DFT results

RaAl2Br6 (No. 146) / HSE06+D3(BJ) / c33 20.69 GPa / c44 4.34 GPa / Poisson's ratio (Voigt–Reuss–Hill average) 0.358
MgLaAu2Zn2 (No. 164) / hybrid DFT (HSE06) / c33 102.1 GPa / c44 1.96 GPa / Poisson's ratio (Voigt–Reuss–Hill average) 0.421
AlB3N3P (No. 160) / GFN1-xTB (tight binding) / c33 532.0 GPa / c44 90.75 GPa / Poisson's ratio (Voigt–Reuss–Hill average) 0.258 / aggregate compressional wave velocity V_P 10.84 km s⁻¹ / polycrystalline shear wave velocity 6.193 km s⁻¹ / elastic-constant Debye temperature T_D 991.6 K
KAlPH (No. 186) / DFT-PBEsol / c33 52.93 GPa / c44 25.44 GPa / Poisson's ratio (Voigt–Reuss–Hill average) 0.230 / aggregate compressional wave velocity V_P 6.168 km s⁻¹ / polycrystalline shear wave velocity 3.652 km s⁻¹ / elastic-constant Debye temperature T_D 444.7 K
PdAlO2 (No. 166) / hybrid DFT (HSE06) / c33 683.7 GPa / c44 60.33 GPa / Poisson's ratio (Voigt–Reuss–Hill average) 0.279 / aggregate compressional wave velocity V_P 7.284 km s⁻¹ / polycrystalline shear wave velocity 4.036 km s⁻¹ / elastic-constant Debye temperature T_D 614.9 K
WGa2 (No. 166) / hybrid DFT (HSE06) / c33 217.5 GPa / c44 96.66 GPa / Poisson's ratio (Voigt–Reuss–Hill average) 0.337 / aggregate compressional wave velocity V_P 4.557 km s⁻¹ / polycrystalline shear wave velocity 2.258 km s⁻¹ / elastic-constant Debye temperature T_D 296.1 K
TaHfInC (No. 164) / DFT-PBEsol / c33 283.4 GPa / c44 109.1 GPa / Poisson's ratio (Voigt–Reuss–Hill average) 0.227 / aggregate compressional wave velocity V_P 4.984 km s⁻¹ / polycrystalline shear wave velocity 2.961 km s⁻¹ / elastic-constant Debye temperature T_D 385.9 K
Au5SiP (P4/mmm) / DFT-PBEsol / c33 161.2 GPa / c44 35.36 GPa / Poisson's ratio (Voigt–Reuss–Hill average) 0.423 / aggregate compressional wave velocity V_P 3.427 km s⁻¹ / polycrystalline shear wave velocity 1.254 km s⁻¹ / elastic-constant Debye temperature T_D 164.0 K
TiZrSnC (No. 187) / DFT-PBEsol / c33 260.9 GPa / c44 100.7 GPa / Poisson's ratio (Voigt–Reuss–Hill average) 0.228 / aggregate compressional wave velocity V_P 6.195 km s⁻¹ / polycrystalline shear wave velocity 3.676 km s⁻¹ / elastic-constant Debye temperature T_D 480.3 K
TaNbVN3 (No. 143) / DFT-PBEsol / c33 660.5 GPa / c44 176.4 GPa / Poisson's ratio (Voigt–Reuss–Hill average) 0.256 / aggregate compressional wave velocity V_P 7.440 km s⁻¹ / polycrystalline shear wave velocity 4.258 km s⁻¹ / elastic-constant Debye temperature T_D 643.7 K
BiInO2S (No. 99) / DFT-PBEsol / c33 129.8 GPa / c44 12.57 GPa / Poisson's ratio (Voigt–Reuss–Hill average) 0.360 / aggregate compressional wave velocity V_P 4.282 km s⁻¹ / polycrystalline shear wave velocity 2.002 km s⁻¹ / elastic-constant Debye temperature T_D 255.3 K
HfTi2Pt4Sb4 (No. 121) / DFT-PBEsol / c33 173.9 GPa / c44 56.21 GPa / Poisson's ratio (Voigt–Reuss–Hill average) 0.336 / aggregate compressional wave velocity V_P 4.275 km s⁻¹ / polycrystalline shear wave velocity 2.123 km s⁻¹ / elastic-constant Debye temperature T_D 254.8 K
SrCoSi6 (No. 123) / DFT-PBEsol / c33 158.5 GPa / c44 58.05 GPa / Poisson's ratio (Voigt–Reuss–Hill average) 0.297 / aggregate compressional wave velocity V_P 6.429 km s⁻¹ / polycrystalline shear wave velocity 3.457 km s⁻¹ / elastic-constant Debye temperature T_D 455.5 K
Ti4TaCo3 (No. 123) / DFT-PBEsol / c33 231.1 GPa / c44 68.04 GPa / Poisson's ratio (Voigt–Reuss–Hill average) 0.360 / aggregate compressional wave velocity V_P 5.598 km s⁻¹ / polycrystalline shear wave velocity 2.615 km s⁻¹ / elastic-constant Debye temperature T_D 366.2 K
NiAg4 (No. 87) / DFT-PBEsol / c33 155.8 GPa / c44 62.04 GPa / highest zone-center phonon frequency of the computed cell 193.5 cm⁻¹ / Poisson's ratio (Voigt–Reuss–Hill average) 0.373 / aggregate compressional wave velocity V_P 4.175 km s⁻¹ / polycrystalline shear wave velocity 1.879 km s⁻¹
Sc3Pt2 (No. 164) / DFT-PBEsol / c33 178.8 GPa / c44 56.43 GPa / direction-averaged Drude plasma frequency 3.843 eV / intraband plasma frequency ω_p (E ∥ ab) 3.704 eV / ω_p ∥ c 4.107 eV / directionally averaged resistivity–mean free path product 16.31 10⁻¹⁶ Ω m²
TaMoVCrC2 (No. 99) / DFT-PBEsol / c33 516.0 GPa / c44 141.8 GPa / Poisson's ratio (Voigt–Reuss–Hill average) 0.256 / aggregate compressional wave velocity V_P 7.151 km s⁻¹ / polycrystalline shear wave velocity 4.097 km s⁻¹ / elastic-constant Debye temperature T_D 604.9 K
In5AlN3P3 (No. 156) / hybrid DFT (HSE06) / c33 191.2 GPa / c44 34.61 GPa / Poisson's ratio (Voigt–Reuss–Hill average) 0.311 / H_V (empirical estimate) 6.298 GPa / aggregate compressional wave velocity V_P 5.375 km s⁻¹ / polycrystalline shear wave velocity 2.812 km s⁻¹
ZrHfAg (P4/nmm) / DFT-PBEsol / c33 146.7 GPa / c44 63.60 GPa / direction-averaged Drude plasma frequency 4.177 eV / intraband plasma frequency ω_p (E ∥ ab) 4.426 eV / ω_p ∥ c 3.627 eV / directionally averaged resistivity–mean free path product 11.97 10⁻¹⁶ Ω m²
Nb3VZn2C2 (No. 156) / DFT-PBEsol / c33 245.5 GPa / c44 109.2 GPa / Poisson's ratio (Voigt–Reuss–Hill average) 0.259 / aggregate compressional wave velocity V_P 6.409 km s⁻¹ / polycrystalline shear wave velocity 3.656 km s⁻¹ / elastic-constant Debye temperature T_D 506.4 K
TiMoNi2Zn2 (P-3m1) / DFT-PBEsol / c33 366.4 GPa / c44 59.26 GPa / direction-averaged Drude plasma frequency 3.342 eV / intraband plasma frequency ω_p (E ∥ ab) 2.934 eV / ω_p ∥ c 4.037 eV / directionally averaged resistivity–mean free path product 16.57 10⁻¹⁶ Ω m²
HfPd2Mg (No. 194) / DFT-PBEsol / c33 230.2 GPa / c44 32.16 GPa / Poisson's ratio (Voigt–Reuss–Hill average) 0.361 / aggregate compressional wave velocity V_P 4.404 km s⁻¹ / polycrystalline shear wave velocity 2.054 km s⁻¹ / elastic-constant Debye temperature T_D 266.2 K
Y5Mg (No. 187) / hybrid DFT (HSE06) / c33 68.44 GPa / c44 17.23 GPa / Poisson's ratio (Voigt–Reuss–Hill average) 0.317 / aggregate compressional wave velocity V_P 3.850 km s⁻¹ / polycrystalline shear wave velocity 1.993 km s⁻¹ / elastic-constant Debye temperature T_D 207.7 K
HfVPd2Si4 (P4/mmm) / N12 / c33 225.1 GPa / c44 19.03 GPa / Poisson's ratio (Voigt–Reuss–Hill average) 0.434 / aggregate compressional wave velocity V_P 5.251 km s⁻¹ / polycrystalline shear wave velocity 1.793 km s⁻¹ / elastic-constant Debye temperature T_D 251.1 K
Hf3TiPd2 (P4mm) / DFT-PBEsol / c33 178.0 GPa / c44 82.22 GPa / Poisson's ratio (Voigt–Reuss–Hill average) 0.316 / aggregate compressional wave velocity V_P 4.364 km s⁻¹ / polycrystalline shear wave velocity 2.262 km s⁻¹ / elastic-constant Debye temperature T_D 287.6 K
Hf3ZnAl2 (No. 123) / DFT-PBEsol / c33 150.1 GPa / c44 95.48 GPa / direction-averaged Drude plasma frequency 4.840 eV / intraband plasma frequency ω_p (E ∥ ab) 5.369 eV / ω_p ∥ c 3.551 eV / directionally averaged resistivity–mean free path product 10.19 10⁻¹⁶ Ω m²
KMgN3O6 (R3) / DFT-PBEsol / c33 57.41 GPa / c44 20.48 GPa / Poisson's ratio (Voigt–Reuss–Hill average) 0.311 / aggregate compressional wave velocity V_P 4.689 km s⁻¹ / polycrystalline shear wave velocity 2.453 km s⁻¹ / elastic-constant Debye temperature T_D 355.9 K
Ti2V3Mn (No. 166) / DFT-PBEsol / c33 262.1 GPa / c44 50.11 GPa / Poisson's ratio (Voigt–Reuss–Hill average) 0.373 / aggregate compressional wave velocity V_P 6.383 km s⁻¹ / polycrystalline shear wave velocity 2.874 km s⁻¹ / elastic-constant Debye temperature T_D 402.2 K
Pd8Te (No. 139) / DFT-PBEsol / c33 219.5 GPa / c44 65.43 GPa / Poisson's ratio (Voigt–Reuss–Hill average) 0.398 / aggregate compressional wave velocity V_P 4.511 km s⁻¹ / polycrystalline shear wave velocity 1.855 km s⁻¹ / elastic-constant Debye temperature T_D 252.5 K
LiCa2AsO (P4/mmm) / PBEsol+D3 / c33 124.2 GPa / c44 55.98 GPa / Poisson's ratio (Voigt–Reuss–Hill average) 0.177 / aggregate compressional wave velocity V_P 6.552 km s⁻¹ / polycrystalline shear wave velocity 4.104 km s⁻¹ / elastic-constant Debye temperature T_D 520.8 K
CsLaS2 (No. 194) / DFT-PBEsol / c33 67.00 GPa / c44 19.63 GPa / Poisson's ratio (Voigt–Reuss–Hill average) 0.276 / aggregate compressional wave velocity V_P 3.916 km s⁻¹ / polycrystalline shear wave velocity 2.178 km s⁻¹ / elastic-constant Debye temperature T_D 228.9 K
PbGe7 (No. 115) / hybrid DFT (HSE06) / c33 107.3 GPa / c44 53.60 GPa / Poisson's ratio (Voigt–Reuss–Hill average) 0.211 / aggregate compressional wave velocity V_P 4.520 km s⁻¹ / polycrystalline shear wave velocity 2.735 km s⁻¹ / elastic-constant Debye temperature T_D 308.0 K